Computed values

## CdTlLiSe3 (Cm), (010) surface plane
r2SCAN+rVV10 results
semilocal electron affinity: 5.10 eV
semilocal ionisation energy: 6.03 eV